Calculated properties

Q: What does DFT (r2SCAN) give for Hg4SeS3 (P-43m)?
A: The shear modulus is 14 GPa and the Young's modulus is 38 GPa.

Q: What does hybrid DFT (HSE06) give for CsGdS4 (P4/nbm) (temperature: 300) (remark: without scattering by spins)?
A: The lattice thermal conductivity in its best direction at 300 K by the Boltzmann equation in HSE06 is 3.28 W/(m K), the mean lattice thermal conductivity with one isotope of each element at 300 K by the Boltzmann equation in HSE06 is 2.64 W/(m K), the lattice thermal conductivity along a at 300 K by the Boltzmann equation in HSE06 is 3.28 W/(m K), the lattice thermal conductivity along b at 300 K by the Boltzmann equation in HSE06 is 3.28 W/(m K) and the lattice thermal conductivity along c at 300 K by the Boltzmann equation in HSE06 is 1.30 W/(m K).